Within r²SCAN, VCu8 (I4/mmm, tetragonal) (remark: not the ground state) is found to have a cell volume per atom of 12 Å³/atom. BaSr2Sc2O6 (I4/mmm, tetragonal) was studied in HSE06, where its cell volume per atom equals 16 Å³/atom. Within MACE-MPA-0 (machine-learned potential), Zr2CrWTa4C8 (P-1, triclinic) (+1.5% equibiaxial strain in (001)) is found to have a cell volume per atom of 11 Å³/atom. Zr4FeAl2O (P-3m1, trigonal) was studied in r²SCAN, where its cell volume per atom equals 17 Å³/atom.